crystal; system; theory; remark; result
FeAl3Si2(100) on a ScNbO4(110) substrate; -; r2SCAN+rVV10 with HSE06 band edges; this method failed a lab check: a barrier's change between two metals on one substrate; "electron barrier 0.61 eV; hole barrier 4.53 eV"
Ta2Ni(110) grown on Ca3BN3(110); -; r2SCAN+rVV10; this method failed a lab check: work of separation; work of separation 2.88 J/m²
NbRu(101) grown on Si2CN4(100); -; r2SCAN+rVV10; -; "shortest distance across 2.04 Å; interface dipole -0.27 eV"
double-layer VCl2; -; r2SCAN+rVV10; this method failed a lab check: normal stiffness; normal stiffness 45.9 GPa/nm
Pnma MoO3(100) on Fd-3m La2Zr2O7(110); -; r2SCAN+rVV10 with HSE06 band edges; -; "valence offset (film less substrate) -1.87 eV; conduction offset (film less substrate) -4.21 eV"
Ti3Ge(100) grown on AlInN2(010) [wurtzite (10-10)]; -; r2SCAN+rVV10; -; "shortest distance across 1.85 Å; interface dipole -0.28 eV"
film of RuSb2(101) on GdTaO4(11-1); -; r2SCAN+rVV10 with HSE06 band edges; 4f levels left out; "valence offset (film less substrate) 3.50 eV; conduction offset (film less substrate) -1.58 eV"
Pd in place of Co at the interface of CoSi2(001) on Si0.5Ge0.5(001); 1.62×10¹⁴ per cm²; HSE06; "the contact is strongly strained; an idealized interface; the same calculation in r2SCAN failed its lab check"; "energy relative to the main interface site (in place of Co, in the third atomic layer of CoSi2) 0.00 eV; energy relative to the main interface site (in place of Co, in the interior of CoSi2) -0.23 eV"